DFT results

BLYP predicts that SnVHf in I4/mmm has an energy of formation of -0.04 eV per atom.